HSEsol gives Cu2AuSbS4 (I-42m, no. 121) (+1% uniaxial deformation along [001]) a volume per atom of 20.2 Å³/atom.
r2SCAN+D3(BJ) gives nitrogen (C2/c, no. 15) (external pressure of 8 GPa) a lowest optical phonon frequency at Γ (imaginary shown as negative) of 128.6 cm^-1.